Computed values

Calculations on CrBN2 (R-3m) with r²SCAN yield a density of 3.83 g/cm³ and a cohesive energy of 5.61 eV/atom.
Calculations on tetragonal Be5B2F16 (P-4, No. 81) with r²SCAN yield a density of 1.39 g/cm³, an energy above competing phases of 23 meV/atom and a cohesive energy of 5.28 eV/atom.
With GGA-PBE, we obtain for Ag2Te (P212121) a formation energy of -0.06 eV per atom. Experimentally, Ag2Te (P21/c) has a formation enthalpy of -36 kJ/mol (298.15 K).
Calculations on tetragonal Cu3Sr2O4Cl2 (I4/mmm, No. 139) with r²SCAN yield a density of 4.39 g/cm³, an energy above competing phases of 23 meV/atom and a cohesive energy of 4.43 eV/atom.
With r2SCAN+rVV10, we obtain for rhombohedral lithium tetrafluoroborate (R-3, No. 148) a formation energy of -3.17 eV per atom. In experiments on LiBF4 (P3121), the formation enthalpy is -1838.4 kJ/mol (298 K).
With r²SCAN, we obtain for tetragonal AlMg2NaS4 (I-42m, No. 121) a formation energy of -1.52 eV per atom.
With r²SCAN, we obtain for hexagonal EuLiF3 (P63/m, No. 176) a calculated least direct gap of 2.07 eV.
With RPBE, we obtain for rhombohedral Au4K3 (R-3m, No. 166) (compare: mixture) a volume in RPBE of 32.63 Å³ per atom and a formation energy in RPBE of -0.346 eV per atom.
Calculations on monoclinic As2SeS2 (P21/c, No. 14) with r2SCAN+rVV10 yield a density of 4.00 g/cm³ and a cohesive energy of 3.17 eV/atom.
Calculations on orthorhombic In4Au2Np2Y3 (Pbam, No. 55) with r²SCAN (remark: the magnetic order is undecided) yield a magnetic moment of 0.82 μB per atom.
With r2SCAN+U+rVV10, we obtain for tetragonal FeLiRb2Cl6 (P4/mbm, No. 127) an energy above competing phases of 27 meV/atom.
With GGA-PBE, we obtain for Mn2SnO6 (P42/mnm) a largest atomic moment of 2.33 μB, a magnetisation of 0.00 T and a lead of parallel spins over the best other order of -74 meV per magnetic atom.
With r²SCAN, we obtain for hexagonal CrMoB4 (P-6m2, No. 187) a density of 6.00 g/cm³, an energy above competing phases of 156 meV/atom, a cohesive energy of 5.89 eV/atom and a states at Fermi level of 0.15 per eV per atom.
With r²SCAN, we obtain for AgCrSe2 (P63mc) a spin polarisation of a current along its best direction of 0.0 %, a largest altermagnetic splitting of 0.00 eV, a mean altermagnetic splitting of 0.000 eV and a lead of the best altermagnetic order over the best other of 0.0 meV per magnetic atom.
With optB86b-vdW, we obtain for δ-aluminium oxyhydroxide (Pmn21, No. 31) a formation energy of -2.42 eV per atom. In the lab, Al2O3(H2O) (boehmite, Cmcm) shows a formation enthalpy of -1974.8 kJ/mol, or -2.5584 eV/atom (298 K).
Calculations on triclinic TaSCl3 (P-1, No. 2) with HSE yield a calculated least direct gap of 2.96 eV.
With r2SCAN+U+rVV10, we obtain for trigonal TiMnNaBr6 (P312, No. 149) a formation energy of -1.44 eV per atom.
With r²SCAN, we obtain for tetragonal Re2SrGe2 (I4/mmm, No. 139) a volume of 19.2 Å³ per atom.
Calculations on orthorhombic AlBaH5 (Pna21, No. 33) (gap: G0W0, wavelength: 589, thickness: 500) with G0W0@r2SCAN yield a calculated band gap by G0W0 to which the spectrum is moved of 4.72 eV.
With GGA-PBE, we obtain for Heusler Co2MnSb (Fm-3m) a largest atomic moment of 3.43 μB, a magnetisation of 1.28 T, a size of the spin polarisation at Fermi level of 98 % and a lead of parallel spins over the best other order of 122 meV per magnetic atom.
Calculations on hexagonal AuLaAs (P63/mmc, No. 194) with GGA-PBE yield a formation energy of -0.97 eV per atom.
With r²SCAN, we obtain for orthorhombic AlCuTi (Imma, No. 74) a shear modulus of 92 GPa and a Young's modulus of 225 GPa.
Calculations on rhombohedral Cu11Pd6La2 (R-3m, No. 166) with r²SCAN yield a magnetic moment of 0.00 μB per atom.
Calculations on monoclinic Fe2TlSe2 (C2/m, No. 12) with r2SCAN+rVV10 yield a volume of 21.0 Å³ per atom.